Q: What does DFT (PBE) give for Ni$_{3}$AgIn$_{2}$ (I4mm)?
A: The electronic density of states near the Fermi level (within about 0.2 eV) is 0.638 states/eV per atom.

Task: estimate the BLYP result for B1 columbium carbide (at a pressure of 1.5 GPa).
Answer: electronic density of states near the Fermi level (within about 0.2 eV) 0.396 states/eV per atom, avg. Fermi velocity v$_{F}$ 7.570 10⁵ m/s, directionally averaged bare plasma frequency 7.169 eV and bulk resistivity × MFP, directional mean 7.345 10⁻¹⁶ Ω m²

Q: What does DFT (PBE) give for Al$_{3}$Cu (Pm$\bar{3}$m) (remark: doubtful)?
A: The electronic density of states near the Fermi level (within about 0.2 eV) is 0.357 states/eV per atom and the avg. Fermi velocity v$_{F}$ is 12.26 10⁵ m/s.

Q: What does revPBE+D3(BJ) give for LiMgSn (P6$_{3}$/mmc)?
A: The electronic density of states near the Fermi level (within about 0.2 eV) is 0.399 states/eV per atom.